{"formula": "S1 Zr2(310) surface", "sg": "Pnnm, No. 58", "xc": "r2SCAN+rVV10", "surface energy [J/m²]": 1.73}
{"formula": "SrGeO3", "sg": "Pm-3m", "case": "neutral O vacancy, O-rich", "xc": "r2SCAN meta-GGA", "formation energy [eV]": 3.39}
{"formula": "Ba2 O1", "sg": "P4/nmm, No. 129", "xc": "r2SCAN+rVV10", "volume [Å³ per atom]": 40.9}
{"formula": "Cu1 K1 Pt1", "sg": "Imma, No. 74", "xc": "r2SCAN+rVV10", "density [g/cm³]": 9.00, "cohesive energy [eV/atom]": 3.76, "states at Fermi level [per eV per atom]": 0.19}
{"formula": "Al1 Ir2 Ta1", "sg": "I4/mmm, No. 139", "xc": "DFT-LDA", "bulk modulus [GPa]": 288}
{"formula": "Be1 I4 Sr1(321) surface", "sg": "I4_1/amd, No. 141", "xc": "r2SCAN+rVV10", "surface energy [J/m²]": 0.24}
{"formula": "Ge1 Sc1", "sg": "P-62m, No. 189", "xc": "r2SCAN meta-GGA", "net magnetic moment [μB per atom]": 0.00}
{"formula": "Cd1 Mg1 P4 Si2", "sg": "I-4, No. 82", "xc": "r2SCAN meta-GGA", "shear modulus [GPa]": 40, "Young's modulus [GPa]": 104}
{"formula": "Ho2ScHfB8", "sg": "P6/mmm", "case": "(10-13) surface", "xc": "r2SCAN meta-GGA", "surface energy [J/m²]": 2.57}
{"formula": "Bi8 Rh5", "sg": "P-1, No. 2", "xc": "r2SCAN meta-GGA", "bulk modulus [GPa]": 66}
{"formula": "Li2H4TeO6", "sg": "C2/c", "xc": "r2SCAN+D4", "net magnetic moment [μB per atom]": 0.00}
{"formula": "Co4 Cr1 Mn3 S8", "sg": "P-4, No. 81", "xc": "r2SCANh", "density [g/cm³]": 3.67, "energy above competing phases [meV/atom]": 49}
{"formula": "N38 Zr37", "sg": "R-3, No. 148", "xc": "r2SCAN meta-GGA", "shear modulus [GPa]": 158, "Young's modulus [GPa]": 393}
{"formula": "B36 Tm1 V17(10-13) surface", "sg": "P6/mmm, No. 191", "xc": "r2SCAN meta-GGA", "surface energy [J/m²]": 2.70}
{"formula": "Hf1 O8 Zr3(111) surface", "sg": "P-42m, No. 111", "xc": "the study of adsorption in HSE06 (starting from r2SCAN's structures)", "remark": "on one of two sides that nearly tie", "adsorption energy of F by HSE06 [eV]": 0.89}
{"formula": "Bi6 N8 O32 Rh1 Th1(221) surface", "sg": "Cm, No. 8", "xc": "r2SCAN+rVV10", "remark": "perhaps lowered by a distortion", "surface energy [J/m²]": 0.34}